Computed values

* TiWAl4 (Amm2), -1% uniaxial strain along [001]: MACE-MPA-0 (machine-learned potential) average volume per atom 15.2 Å^3/atom